Computed values

Crystal & Space group & Case & Functional & Remark & ¹⁷⁷Hf isotropic hyperfine parameter a$_{iso}$ [MHz] & ¹⁷⁷Hf dipolar HFC A$_{dip}$ (A∥ = A$_{iso}$ + 2A_dip) [MHz] \\
\hline
monoclinic HfO2 & P21/c & Se on O's site, charge -1, spin 1/2, on the O site with 3 Hf at a mean 2.08 Å, about C1 symmetry, nucleus: Hf with 7 O at 2.05 to 2.27 Å, 3.09 Å from the atom with the most spin & PBEsol on HSE06 geometries & hardly checked against measurements for such a metal; the orbital term is left out, and may be large; the isotropic part lacks core polarization & -12.2 & 5.61 \\